Task: estimate the vdW-DF-C09 result for rhombohedral Hf3WY3N8 in R-3m, rhombohedral.
Answer: electronic density of states near the Fermi level (within about 0.4 eV) 0.300 states/eV per atom

Task: estimate the r2SCAN+SOC result for monoclinic Mo2Ti3C5 in C2/m, monoclinic.
Answer: electronic density of states near the Fermi level (within about 0.4 eV) 0.363 states/eV per atom

Q: What does GGA-PBEsol give for hexagonal NiTiC in P-62m, hexagonal (remark: doubtful: the average over energy may be far from the value at the Fermi level itself, and can even change the other way)?
A: The electronic density of states near the Fermi level (within about 0.4 eV) is 0.517 states/eV per atom.

Task: estimate the r2SCAN+D3(BJ)-ATM result for a neutral vacancy on the C sublattice (V_C) in tetragonal AlNbC in P4/nmm, tetragonal (48-atom host supercell).
Answer: electronic density of states near the Fermi level (within about 0.4 eV) 0.436 states/eV per atom

Task: estimate the r2SCAN+SOC result for rhombohedral Y8Ge3TeSe4 in R-3m, rhombohedral.
Answer: electronic density of states near the Fermi level (within about 0.4 eV) 0.243 states/eV per atom

Q: What does r²SCAN give for a neutral vacancy on the Ta sublattice (V_Ta) (site 2 of 3) in monoclinic W6Ta5Hf in C2/m, monoclinic (24-atom host supercell)?
A: The electronic density of states near the Fermi level (within about 0.4 eV) is 0.898 states/eV per atom.

Task: estimate the GGA-PBEsol result for monoclinic Ni2Ti3Zr2 in C2/m, monoclinic.
Answer: electronic density of states near the Fermi level (within about 0.4 eV) 1.199 states/eV per atom

Task: estimate the r²SCAN result for a substitutional Ru impurity at the Ir site (Ru_Ir) in tetragonal IrCa4 in I41/amd, tetragonal (substitution level 1/6).
Answer: electronic density of states near the Fermi level (within about 0.4 eV) 0.563 states/eV per atom

Task: estimate the r2SCAN+rVV10 result for a neutral Co antisite on the Si site (Co_Si) in hexagonal Co6BSi2 in P-62m, hexagonal (27-atom host supercell).
Answer: electronic density of states near the Fermi level (within about 0.4 eV) 0.744 states/eV per atom, spin polarisation in the vicinity of the Fermi level -60.47 %, net spin magnetisation per cell 24.27 Bohr magnetons and largest atomic spin magnetic moment 1.827 Bohr magnetons

Q: What does HSE give for Sr substituting for La (site 1 of 2) in CaLa2Ir in R3m (1 in 14)?
A: The electronic density of states near the Fermi level (within about 0.4 eV) is 0.759 states/eV per atom.

Q: What does r²SCAN give for orthorhombic Hf4CN in Cmmm, orthorhombic?
A: The electronic density of states near the Fermi level (within about 0.4 eV) is 0.426 states/eV per atom.

Task: estimate the GGA-PBEsol result for a substitutional N impurity at the C site (N_C) (site 1 of 4) in monoclinic disilicon carbide in Cm, monoclinic (substitution level 1/12).
Answer: electronic density of states near the Fermi level (within about 0.4 eV) 0.160 states/eV per atom

Task: estimate the HSE12s result for a substitutional Mn impurity at the Si site (Mn_Si) in Mn5Si3-type Zr5Si3 (substitution level 1/12).
Answer: electronic density of states near the Fermi level (within about 0.4 eV) 0.418 states/eV per atom, spin polarisation in the vicinity of the Fermi level -4.12 %, net spin magnetisation per cell 4.59 Bohr magnetons and largest atomic spin magnetic moment 4.494 Bohr magnetons

Task: estimate the DFT-LDA result for a neutral O interstitial (O_i) in trigonal V6Ge2P in P31m, trigonal (27-atom host supercell).
Answer: electronic density of states near the Fermi level (within about 0.4 eV) 0.783 states/eV per atom

Task: estimate the HSE result for a neutral Ga vacancy in LaY2Ga6 in P-31m (27-atom cell).
Answer: electronic density of states near the Fermi level (within about 0.4 eV) 0.425 states/eV per atom

Task: estimate the rMS-RPBEl result for a neutral vacancy on the vanadium sublattice (v_V) (site 1 of 4) in trigonal Mo3V8Hf in P3m1, trigonal (36-atom host supercell).
Answer: electronic density of states near the Fermi level (within about 0.4 eV) 0.929 states/eV per atom

Q: What does r2SCAN+rVV10 give for a neutral Cu-on-Fe antisite in FePtPdCu in I-4m2 (32-atom cell)?
A: The electronic density of states near the Fermi level (within about 0.4 eV) is 0.420 states/eV per atom, the spin polarisation in the vicinity of the Fermi level is -39.32 %, the net spin magnetisation per cell is 28.65 Bohr magnetons and the largest atomic spin magnetic moment is 3.486 Bohr magnetons.

Task: estimate the DFT-LDA result for Sr2CuNi3Sb4 in C222.
Answer: electronic density of states near the Fermi level (within about 0.4 eV) 0.493 states/eV per atom

Task: estimate the GGA-PBEsol result for W substituting for Ta in Ta2CoAl3 in R-3m (1 in 8).
Answer: electronic density of states near the Fermi level (within about 0.4 eV) 0.708 states/eV per atom

Task: estimate the DFT-LDA result for a neutral B interstitial (B_i) in rhombohedral Bi3Y8SbTe4 in R-3m, rhombohedral (32-atom host supercell).
Answer: electronic density of states near the Fermi level (within about 0.4 eV) 0.406 states/eV per atom

Q: What does rev-vdW-DF2 give for monoclinic Pt2TaS5Te in Cm, monoclinic?
A: The electronic density of states near the Fermi level (within about 0.4 eV) is 0.287 states/eV per atom.

Q: What does r2SCAN+rVV10 give for rhombohedral Co5Mo in R-3c, rhombohedral?
A: The electronic density of states near the Fermi level (within about 0.4 eV) is 0.955 states/eV per atom, the spin polarisation in the vicinity of the Fermi level is -48.40 % and the largest atomic spin magnetic moment is 1.699 Bohr magnetons.

Task: estimate the r2SCAN+D3(BJ) result for hexagonal Al5Ba3 in P63/mmc, hexagonal.
Answer: electronic density of states near the Fermi level (within about 0.4 eV) 0.424 states/eV per atom

Task: estimate the GGA-PBEsol result for cubic Ga4Cu4Ca3 in I-43m, cubic.
Answer: electronic density of states near the Fermi level (within about 0.4 eV) 0.451 states/eV per atom, modulus of rigidity (Hill average) 30.28 GPa, Young's modulus (Voigt–Reuss–Hill average) 79.84 GPa, elastic tensor component C11 107.4 GPa, elastic tensor component C12 56.11 GPa and elastic tensor component C44 33.85 GPa

Q: What does TASK give for a neutral Ti antisite on the Al site (Ti_Al) in monoclinic AlTi5Sb2 in C2/c, monoclinic (32-atom host supercell)?
A: The electronic density of states near the Fermi level (within about 0.4 eV) is 0.855 states/eV per atom.

Task: estimate the r2SCAN-L result for a substitutional Ag impurity at the Ni site (Ag_Ni) in L12 Ni3Pt (substitution level 1/24).
Answer: electronic density of states near the Fermi level (within about 0.4 eV) 1.301 states/eV per atom, spin polarisation in the vicinity of the Fermi level -60.57 %, net spin magnetisation per cell 19.41 Bohr magnetons and largest atomic spin magnetic moment 0.793 Bohr magnetons

Q: What does GGA-PBEsol give for a substitutional Al impurity at the Pt site (Al_Pt) in tetragonal Ga2CuPtY in P4/nmm, tetragonal (substitution level 1/6) (remark: doubtful: it relaxed to a cell whose proportions differ from the given one's by over 8%)?
A: The electronic density of states near the Fermi level (within about 0.4 eV) is 0.474 states/eV per atom.

Q: What does r2SCAN+SOC give for tetragonal ZnAg2La5 in I4/mcm, tetragonal?
A: The electronic density of states near the Fermi level (within about 0.4 eV) is 1.094 states/eV per atom.

Q: What does rVV10 give for monoclinic WTa4Te10 in Cm, monoclinic?
A: The electronic density of states near the Fermi level (within about 0.4 eV) is 0.631 states/eV per atom.

Q: What does DFT-LDA give for a substitutional K impurity at the Li site (K_Li) in cubic CdLiRb2F6 in Fm-3m, cubic (substitution level 1/4)?
A: The electronic density of states near the Fermi level (within about 0.4 eV) is 0.634 states/eV per atom.

Task: estimate the r2SCAN+SOC result for Lu substituting for Sr in Sr2Cu3O5 in Cmmm (1 in 8).
Answer: electronic density of states near the Fermi level (within about 0.4 eV) 0.250 states/eV per atom

Task: estimate the r²SCAN result for a neutral As antisite on the Ti site (As_Ti) in a sheet of Ti2SiAsTe2 (24-atom host supercell).
Answer: electronic density of states near the Fermi level (within about 0.4 eV) 0.339 states/eV per atom